hydroxylated monoclinic HfO2(-111), with 2.3 terminal OH and 2.3 bridging OH per nm², band of the scissor of CH2 bonded to two C (mixed with the antisymmetric deformation of CH3 bonded to C; one mode per cell) at the reacting site after the step O-H* + Si(nPr)Cl3 → O-Si(nPr)Cl2* + HCl, 1.3 nm² cell by r2SCAN+rVV10 (remark: such values missed their lab check in r2SCAN+rVV10; the product may have lower forms) => harmonic frequency ω 1480 cm-1
bare ruthenium (0001) substrate, band of the symmetric N-C stretch of CH3 bonded to N (5 modes per cell) at the reacting site after the step Ta(NMe2)5 → Ta(NMe2)4* + NMe2*, in-plane cell area of 1.0 nm² by rev-vdW-DF2 (remark: such values missed their lab check in r2SCAN+rVV10; the product may have lower forms) => intensity-weighted harmonic frequency ΣI_iω_i/ΣI_i 943 cm-1
(101) surface of α-cristobalite SiO₂ with 4.9 Q³ silanols/nm², band of the O-H stretch of weakly hydrogen-bonded OH bonded to Si (one mode per cell) at the reacting site before the step O-HfCl3* + H2 → O-HfHCl2* + HCl (earlier: HfCl4 binds at O-H and loses Cl as HCl), in-plane cell area of 1.6 nm² by rev-vdW-DF2 (remark: such values missed their lab check in r2SCAN+rVV10) => harmonic frequency ω 3648 cm-1
wurtzite GaN (P6₃mc), sulfur-for-nitrogen substitution adjacent to a beryllium-for-gallium substitution, charge 0, Cs symmetry, local vibrational mode: the 3rd highest of 5, mostly of atoms other than the defect's Be, in a phonon gap by PBEsol at r2SCAN's lattice (remark: its lab check passed, but had no case like this) => harmonic frequency ω 394 cm-1
β-Si₃N₄(0001) surface terminated with 6.0 NH₂ and 6.0 NH per nm², band of the symmetric Si-N stretch of NH bonded to two Si (mixed with the symmetric Si-C stretch of CH3 bonded to Si; rock of CH3 bonded to Si; one mode per cell) at the reacting site after the step N-H* + SiMe2(NMe2)2 → N-SiMe2(NMe2)* + HNMe2, in-plane cell area of 1.5 nm² by r2SCAN+rVV10 (remark: such values missed their lab check in r2SCAN+rVV10; the product may have lower forms; less sure, as it couples to atoms that were held) => harmonic frequency ω 703 cm-1
3C-SiC (F-43m), hydrogen interstitial adjacent to a hydrogen interstitial, 3C polytype, charge 0, Cs symmetry, local vibrational mode: the highest of 5, mainly a stretch of C-H by PBEsol at r2SCAN's lattice (remark: rough, as the stretch pulls hard on its neighbours) => harmonic frequency ω 3049 cm-1
hydroxylated α-Al2O3(0001), with 15.3 bridging OH per nm², band of the O-H stretch of hydrogen-bonded OH bonded to two Al (the higher in wavenumber of 2 such; one mode per cell) at the reacting site after the step O-H* + SiPh(OMe)3 → O-SiPh(OMe)2* + MeOH, 1.4 nm² cell by r2SCAN+rVV10 (remark: such values missed their lab check in r2SCAN+rVV10; the product may have lower forms) => harmonic frequency ω 3771 cm-1, harmonic vibrational frequency upon H-to-D isotopic substitution 2746 cm-1
adsorbate-free AlN(10-10), band of the C-H stretch of CH3 bonded to N (the 6th highest in wavenumber of 6 such; one mode per cell) at the reacting site after the step Hf(NMe2)4 → Hf(NMe2)3* + NMe2*, in-plane cell area of 0.9 nm² by PBEsol (remark: the product may have lower forms) => harmonic frequency ω 2457 cm-1
bare iridium (111) substrate, band of the C-H stretch of CH3 bonded to N (the lower in wavenumber of 2 such; 2 modes per cell) at the reacting site after the step SiMe3* → SiMe2* + Me* (earlier: SiMe3(NMe2) dissociates at its bond to NMe2), in-plane cell area of 1.0 nm² by PBEsol (remark: such values missed their lab check in r2SCAN+rVV10; the product may have lower forms) => intensity-weighted harmonic frequency ΣI_iω_i/ΣI_i 2690 cm-1
bixbyite In₂O₃, gallium-for-indium substitution adjacent to a carbon-for-oxygen substitution, charge +2, C1 symmetry, local vibrational mode: the 3rd highest of 3 found about its light atoms, mainly a stretch of Ga-C by r²SCAN (remark: its lab check passed, but had no case like this) => harmonic frequency ω 802 cm-1, harmonic frequency with ¹³C substituted for ¹²C at the defect C atom 793 cm-1
bare molybdenum (110) substrate, band of the C-H stretch of CH bonded to two C and two Mo (the higher in wavenumber of 2 such; one mode per cell) at the reacting site after the step C5H5* → C5H4* + H* (earlier: Cp is adsorbed alone), in-plane cell area of 1.1 nm² by rev-vdW-DF2 (remark: such values missed their lab check in r2SCAN+rVV10; the product may have lower forms) => harmonic frequency ω 2807 cm-1
zinc-blende AlAs (F-43m), missing aluminum atom adjacent to an oxygen-for-arsenic substitution, charge -2, C3v symmetry, local vibrational mode: the 2nd highest of 4 by RPBE at r2SCAN's lattice (remark: may lie within the host's longitudinal optical band) => harmonic mode frequency ω (64-site supercell, Brillouin zone sampled at one point) 402 cm-1
monoclinic ZrO₂, titanium-for-zirconium substitution adjacent to a nitrogen-for-oxygen substitution, charge +3, at a 3-fold site of O, C1 symmetry, local vibrational mode: the only one by r²SCAN (remark: its lab check passed, but had no case like this) => harmonic frequency ω 926 cm-1, harmonic wavenumber after ¹⁴N → ¹⁵N isotopic substitution at the defect N atom 909 cm-1
bare cobalt (0001) substrate, gain peak (mostly the symmetric C-H stretch of CH3 bonded to C) in the infrared difference spectrum (after less before, reacting groups only, field normal to the surface, 20 cm-1 line width) of the step EtSH → SEt* + H* (EtSH dissociates at a bond to H), in-plane cell area of 0.8 nm² by r2SCAN+rVV10 (remark: such values missed their lab check in r2SCAN+rVV10; the product may have lower forms) => harmonic frequency ω 2999 cm-1
cubic InP (F-43m), beryllium-for-indium substitution, charge -1, Td symmetry, local vibrational mode: the 2nd highest of 2, 3-fold degenerate, in a phonon gap by PBEsol at r2SCAN's lattice (remark: its lab check passed, but had no case like this) => harmonic mode frequency ω (64-site supercell, Brillouin zone sampled at one point) 235 cm-1
zinc-blende SiGe (F-43m), phosphorus-for-germanium substitution adjacent to a boron-for-germanium substitution, an ordered alloy, charge 0, Cs symmetry, local vibrational mode: the 3rd highest of 10 by HSE06 at r2SCAN's lattice => harmonic mode frequency ω (64-site supercell, Brillouin zone sampled at one point) 572 cm-1